Computed values

Sn3Cd3STe5 (Cm, monoclinic) by WC -> volume 27.7 Å³ per atom
AgS (C2/c) by HSE06 -> theoretical band gap 0.00 eV